Computed values

Calculations on the reaction O-H* + Ge2H6 → O-GeH3* + GeH4 on dehydrated a-SiO₂ (1.4 free OH nm⁻², strained and exposed Si) (surface cell area 1.45 nm²) with r2SCAN+rVV10 (remark: this method missed its lab check on barriers; one patch of a glass that a learned potential made; the slab has a lower form) yield an activation energy Ea referenced to the adsorbed state of 2.13 eV and an ETS − E(separated reactants) of 1.61 eV.
With ωB97X-D3(BJ), we obtain for gaseous Zr(MeCp)⁺ (triplet, cation of: (methylcyclopentadienyl)zirconium) a Hirshfeld charge on Zr of 0.80 e, a Hirshfeld charge on the MeCp ligand of 0.20 e, a Hirshfeld spin on Zr of 1.78 and a Hirshfeld-partitioned spin population of the methylcyclopentadienide ligand of 0.22.
Calculations on Mo on Hf's site in monoclinic HfO2 (space group P21/c) (net spin 2 μB at charge -2 and 1 μB at charge -3) with HISS + one-dimensional multiphonon theory with HSE06 coupling (remark: one charge is never the lowest (negative U); the carrier changes its orbital on the way; one charge would lose its carrier to a band; from an extrapolated curve; such values missed their lab check badly, and real capture can be far faster) yield a σn (direct multiphonon, 300 K, q = -2) of 2.4e-24 cm².
Calculations on HF₂⁻-mediated Si–O bond scission in the SiO₂ model cluster Si(OH)₃-OSi(OH)₃ in water (3 additional explicit water molecules, 1 M etchant, associative mechanism) with ωB97M-V/SMD//B3LYP-D4 (remark: this method missed its lab check) yield a relative Gibbs energy of the pre-reactive complex (25 °C, separated reactants as zero) of -8.2 kJ mol⁻¹, a Gibbs energy of activation for TS1 measured from the separated reactants (Si-F formation and H transfer, 25 °C) of 38.7 kJ mol⁻¹, a free energy of intermediate 1 (adduct) at 25 °C with respect to the separated reactants of 20.2 kJ mol⁻¹, a G(TS2) − G(separated reactants) for H transfer at 25 °C of 27.2 kJ mol⁻¹, a Gibbs free energy of the second intermediate (adduct) relative to the separated reactants at 25 °C of 26.2 kJ mol⁻¹ and a ΔG(TS3, Si–O cleavage) vs. separated reactants at 25 °C of 32.6 kJ mol⁻¹.
Calculations on the 12 non-hydroxyl O atoms (those within 4 Å of the defect) at interstitial H (charge -1; as a hydroxyl; nearest metals In at 2.6 Å, In at 2.6 Å, In at 2.7 Å, Ga at 2.8 Å and In at 2.8 Å) in amorphous In-Ga-Zn oxide (In:Ga:Zn = 2:2:1) with r2SCAN (remark: not checked against measurements; a learned potential made the glass; it may ionize in a larger cell; metals trap two of the electrons, and in HSE06 such forms are almost never as stable as charge +1; without the cell's charged background, about 0.2 eV higher per unit of positive charge) yield a mean initial-state chemical shift in O 1s binding energy with respect to the same sites in the defect-free host of -0.03 eV.
With r2SCAN+rVV10, we obtain for the reaction Cl* + H* → HCl(g) (recombinative desorption) at the two atoms of one dimer (Ge-Cl and Si-H) on otherwise H-passivated Ge(001)-2×1 surface (2.56 nm² supercell) (remark: the saddle may be that of another motion) a R(Cl-H) in the transition-state geometry, new bond of 1.28 Å, a d(Si–H) at the TS (bond cleaved) of 3.96 Å, a d(Ge–Cl) at the TS (bond cleaved) of 3.05 Å and a lower bound on the imaginary frequency of the transition state of 112 1/cm.
Calculations on the Hᵢ defect in GaInO₄Zn (space group R3m, rhombohedral) (ordered structure, charge state +1, phonon-carrier scattering neglected, defect concentration 1×10²⁰ cm⁻³, directionally averaged) with r2SCAN + T-matrix and Boltzmann transport (remark: this method missed its lab check on dopants that give free carriers; the defect's scattering is probably a little low; the real, disordered material conducts heat much less well; rough, as an atom is too loosely held to be harmonic) yield a κph at 300 K for a 20 nm phonon-boundary scattering length of 4.87 W/(m K), a κph at 300 K for a 100 nm phonon-boundary scattering length of 7.88 W/(m K) and a κph at 300 K for a 1000 nm phonon-boundary scattering length of 12.8 W/(m K).
With r2SCAN+rVV10, we obtain for the reaction HfCl4 → HfCl3* + Cl* (dissociative adsorption) on bare rutile TiO2(110) (1.15 nm² cell) (remark: sensitive to the slab's thickness) a zero-point vibrational energy (ZPVE) correction to the barrier height, measured from the adsorbed state of -0.03 eV, a zero-point energy correction to the transition-state energy relative to the separated reactants of 0.01 eV, a change in zero-point energy on adsorption, before reaction of 0.04 eV and a change in zero-point energy from the separated reactants to the product of 0.01 eV.
With harmonic transition-state theory on rev-vdW-DF2, we obtain for the reaction Rh(Cp)* → Rh* + (Cp)* on Rh(111) precovered with 7.9 CO per nm² (supercell area of 1.01 nm²) (remark: this method missed its lab check on clean surfaces' barriers; a lower path may have been missed; DFT didn't follow the whole path) a log10 of the forward rate coefficient in s⁻¹ at 200 °C of -5.9, a log10 of the forward rate coefficient in s⁻¹ at 300 °C of -2.9, a log10 of the forward rate coefficient in s⁻¹ at 400 °C of -0.8 and a log10 kb (s⁻¹ per site, unit coverages) at 300 °C of 4.1.
Calculations on adsorbed C₂H₄ on the Si-terminated (011) surface of MnP-type RhSi (axis convention b < a < c) with RPBE//rev-vdW-DF2 (remark: the same calculation in rev-vdW-DF2 missed its lab check) yield an adsorption energy, with more negative values meaning stronger binding of -0.53 eV and an E_f (vs. CH₄(g), H₂(g)) of 1.90 eV.
With r2SCAN, we obtain for a Ga atom (neighbours O at 1.84, 1.85, 1.86 and 1.88 Å; nearest metal Ga at 2.87 Å; 2.15 Å from the defect) at an O vacancy (charge +2; the missing O was bonded to 4 Ga; nearest metals Ga at 2.1 Å, Ga at 2.1 Å, Ga at 2.1 Å, Ga at 2.2 Å and Ga at 3.3 Å) in amorphous In-Ga oxide (In:Ga = 1:2) (remark: such values missed their lab check; a learned potential made the glass; the sign means little, as η is near 1) a nuclear quadrupole coupling constant C_Q of ⁷¹Ga of -20.1 MHz and a quadrupolar asymmetry of 0.93.
Calculations on the surface reaction SiH₂I₂* → SiHI₂* + H* on the Si-terminated IrSi(011) surface (axes b < a < c) with rev-vdW-DF2 (remark: not checked against measurements) yield a reaction energy relative to isolated adsorbed species, without coadsorbate interactions of -1.74 eV.
Calculations on the decomposition of surface-bound CH₂CO to surface-bound CH₂C and oxygen adatom on W(110) with optB88-vdW//rev-vdW-DF2 (remark: the same calculation in rev-vdW-DF2 missed its lab check) yield an ETS − EIS, with the adsorbed reactant as initial state of 0.33 eV and a transition-state level on the energy profile, with the gas-phase reactant as zero of -2.59 eV.
Calculations on interstitial H near the interface of Si₀.₅Ge₀.₅ strained to Si(001) (0.0 Å into the Si from interface 1, bonded to 1 Ge + 1 Si at charge +1, bonded to 1 Si at charge -1) with r2SCAN (remark: one site in one model; shallow levels aren't counted) yield a stable charge state at the VBM of Si₀.₅Ge₀.₅ of 1 e and a lowest-energy charge state with the Fermi level at the Si₀.₅Ge₀.₅ CBM of -1 e.
Calculations on the reaction AsH3(g) → AsH2* + H* (dissociative adsorption) at the two atoms of one dimer (bare Si and bare Si) on clean Si(001)-(2×1) with one subsurface P atom just below the reaction site (2.36 nm² supercell) with RPBE//r2SCAN+rVV10 (remark: not checked against measurements) yield a ΔE_rxn from the separated reactants to the product of -1.87 eV.
With RPBE, we obtain for interstitial H at the coincidence interface of tetragonal MoSi2(110) with TiN(001) (one solute atom per 1.06 nm², matched at 6:12 surface cells, rotated by 1.7°, TiN strained by 2.7% and -3.8%) (remark: not checked against measurements; an idealized interface, with no sites tried inside the TiN) a ground-state-site segregation energy from an interstitial site in bulk MoSi₂ (negative if energetically favourable) of -1.02 eV.
With ωB97M-V//ωB97X-D3(BJ), we obtain for the gas-phase dissociative ionization e⁻ + GaMe2(O2CH) → GaMe(O2CH)⁺ + CH3 + 2 e⁻ (remark: not checked against measurements) a thermochemical threshold at 0 K of 10.00 eV.
Calculations on the (102) surface plane of Ni₂Si (space group Pnma, orthorhombic) (outer planes as cut: Si/Si/Si/Si at depths of 0.0/0.1/0.2/0.3 Å, axes: 5.0 × 3.7 × 7.0 Å) with rev-vdW-DF2 (remark: not checked against measurements) yield a work function φ of 4.9 eV. In the lab, Ni2Si (Pnma) shows a work function of 4.94 eV.
With r2SCAN+rVV10, we obtain for octafluorocyclobutane adsorbed on bare C54-TiSi2(001) (coverage 0.64 per nm², reacted: split into F (on Ti), C4F5 (on Ti) and 2 × F (on Si and Ti), 3 C-F bonds opened) (remark: not checked against measurements; the thin slab distorts; the surface is metastable, as it has a lower form; other products may be lower) an energy of reactive adsorption from the gas phase, negative for exothermic adsorption of -6.47 eV.
With PBEsol ΔSCF on HSE06 geometries, we obtain for a Ga atom (bonded to 1 H at 1.60 Å and 3 N at 1.95 to 1.96 Å; 2.3 Å from the defect's centre; 0.7 Å into the GaN from the interface at the Ga face (0001) of GaN) at an N vacancy (charge -1; 1.5 Å into the amorphous Si3N4 from the interface at the Ga face (0001) of GaN) in a stack of Si3N4 on the polar faces of GaN (remark: atoms' shifts narrowly missed their lab check; one small model of the interface; a bond of the stack has broken) a defect-induced shift in the Ga 2p binding energy of the same atom of -0.90 eV, a Ga 2p binding-energy shift excluding final-state screening, vs. the same atom with no defect of -0.65 eV and a screening part of the defect-induced Ga 2p core-level shift (same atom, with vs. without the defect) of -0.25 eV.
Calculations on the gas-phase reaction CH3CH2CH2CH3 → CH3CH2CH2 + CH3 with a collision-limit estimate on CCSD(T)//PBE0-D3(BJ) with Lindemann falloff (remark: not checked against measurements) yield an upper bound on the rate constant as log10(k/s⁻¹), 300 °C, 100 Pa N₂ of -14.1.
With LAK on r2SCAN geometries, we obtain for Si3Ge (P-4m2) with Te on 4.17% of the Si sites (1.5×10²¹ cm⁻³) (ordered alloy, periodic array of neutral dopants, site beside 2 Si and 2 Ge, at the undoped r2SCAN lattice, site symmetry mm2, no spin-orbit coupling) (remark: not checked against measurements; another form is close in energy, and other methods may prefer it) a height of the Fermi level above the conduction band bottom for rigid-band doping of the pure crystal to the same free-electron density of 0.673 eV and a Fermi-level density of states N(EF) for the same number of electrons in rigid host bands of 9.9e+21 per eV per cm³.
With transition-state theory on r2SCAN+rVV10, we obtain for the reaction [C5H6O2]H* + HfCp(NMe2)3 → [C5H6O2]Hf(C5H5)(NMe2)2* + HNMe2 (HfCp(NMe2)3 = (cyclopentadienyl)tris(dimethylamido)hafnium) at a full inhibitor layer of acetylacetone (enol) (bound by Hacac → C5H7O2* + ½ H2; 2.5 per nm²), less one molecule per cell, on pristine Ru(0001) (1.57 nm² supercell, gas pressure 10 Pa) (remark: not checked against measurements; with estimated vibrations) an Arrhenius activation energy of the surface reaction starting from the adsorbed state at 250 °C of 0.10 eV, a log10 of the prefactor of the reaction from the adsorbed state in s⁻¹ at 250 °C of 8.4, a log10 of the rate constant from the adsorbed state in s⁻¹ at 250 °C of 7.4, a log10 of the rate constant of the reverse reaction in s⁻¹ at 250 °C of 9.0 and a base-10 logarithm of the reactive sticking coefficient, 250 °C of -1.2.
Calculations on the Oᵢ defect in cubic CaF₂ with r2SCAN with HSE06 band edges (remark: a lower state may be missing; the guest may have taken a host atom's site) yield a q_min (lowest stable charge state) of -2 e.
With r2SCAN+rVV10//rev-vdW-DF2, we obtain for the reaction cyclo[C(CH3)(O)CHCHCHCHCH]* → PhMe* + O* on Mo(110) (remark: not checked against measurements) a reaction energy relative to isolated adsorbed species, without coadsorbate interactions of -1.86 eV.
Calculations on the reaction SiHCl3(g) → SiHCl2* + Cl* (dissociative adsorption; SiHCl2 goes to the Sn atom and Cl to the Si atom) at the two atoms of one dimer (bare Si and bare Sn) on otherwise H-passivated Si(001)-2×1 surface (2.36 nm² supercell) with RPBE//r2SCAN+rVV10 (remark: r2SCAN+rVV10 missed its lab check on barriers) yield an Ea (relative to the adsorbed state) of 0.53 eV, a saddle-point energy relative to the separated reactants of 0.71 eV, an activation energy for the back reaction of 1.68 eV and an effective energy barrier (largest climb from any state to any later state on the path) of 0.71 eV.
With r2SCAN with HSE06 band edges + a hydrogenic model with r2SCAN's band mass, we obtain for the Br_{N} defect in orthorhombic N₅Ta₃ (8f site, CN = 3 (Ta), mean bond length 2.01 Å, elemental-referenced Δμ_Br = -1.08 eV and Δμ_N = -1.02 eV) (remark: not converged with the cell's size; not checked against measurements) an energy of formation for net charge +1 with the electron chemical potential at the VBM of 1.21 eV and an energy of formation for net charge 0 with the electron chemical potential at the VBM of 3.48 eV.
Calculations on B-doped tetragonal (P42/nmc) ZrO₂ with B on 6.25% of cation sites and compensating vacancies on 1.56% of O sites (stress-free, Zr₃₀B₂O₆₃ SQS supercell, one configuration) with PBEsol (remark: the same calculation in r2SCAN+rVV10 missed its lab check; the tetragonal cell is distorted, and is tetragonal only on average) yield an orientationally averaged static dielectric constant, clamped cell of 32.0, a lowest principal static dielectric constant at constant strain of 27.7, a middle eigenvalue of the static dielectric tensor at fixed strain of 31.0 and a largest eigenvalue of the static dielectric tensor at fixed strain of 37.2.
Calculations on one impact of a neutral 25 eV He atom on clean Si(100) (p(2×2), buckled dimers) (incidence along the surface normal, impact parameter 1.79 Å with respect to first-layer Si and 0.84 Å with respect to Si at 1.4 Å depth, surface temperature 0 K, depth counted downward from the top host atom) with r2SCAN molecular dynamics (remark: one trajectory, not a mean) yield a PE gain (t = 12.4 fs) of 8.21 eV, a PE gain (t = 14.8 fs) of 9.11 eV, a PE gain (t = 47.7 fs) of 16.94 eV, a PE gain (t = 55.9 fs) of 7.72 eV, a PE gain (t = 142.7 fs) of 13.09 eV and a PE gain (t = 252.4 fs) of 10.81 eV.
Calculations on the Sn_{Si} defect in beta-N₄Si₃ (μ_tot(q = 0) = 0 μB, μ_tot(q = -1) = 1 μB) with HSE06 (remark: one charge is never the lowest (negative U); such values missed their lab check) yield a Franck–Condon relaxation energy in charge state 0 after a vertical transition from charge state -1 of 1.71 eV, an electron–phonon coupling strength (Huang–Rhys factor) in charge state 0, from the geometry of charge state -1 of 63, an effective phonon energy ħΩ in charge state 0, along the 0/-1 configuration coordinate of 24 meV, a Franck–Condon relaxation energy in charge state -1 after a vertical transition from charge state 0 of 0.98 eV, an electron–phonon coupling strength (Huang–Rhys factor) in charge state -1, from the geometry of charge state 0 of 32 and an effective phonon energy ħΩ in charge state -1, along the 0/-1 configuration coordinate of 25 meV.
Calculations on electron-impact dissociative attachment of ClNO gas forming NCl and O⁻ with ωB97M-V//ωB97X-D3(BJ) (remark: not checked against measurements) yield a thermochemical threshold at 0 K of 3.80 eV.
With PBEsol on r2SCAN geometries, we obtain for Al interstitial in a-MgSiO₃ (+1 charge state, Fermi level at the middle of the gap, averaged over supercells using the most stable site in each) (remark: not checked against measurements; a learned potential made the glass) an insertion energy relative to bulk Al of -0.86 eV and an E_sol (ref. free Al atom) of -4.67 eV.